First-principles data

| compound | system | functional | remark | initial-state indium 1s core-electron binding energy minus its mean value in the film without defects [eV] | defect-induced initial-state shift in the In 1s binding energy of the same atom [eV] |
|---|---|---|---|---|---|
| low-density non-crystalline InGaZnO4 (mass density 4.75 g/cm³) | In atom (bonded to 6 O; 3.94 Å from the defect) at an O vacancy (charge 0; the missing O was bonded to 3 In; nearest metals In at 1.8 Å, In at 1.9 Å, In at 2.3 Å, Ga at 3.2 Å and Zn at 3.6 Å) | r2SCAN | not checked against measurements; a learned potential made the glass; with the core hole its sign may differ | -0.26 | 0.03 |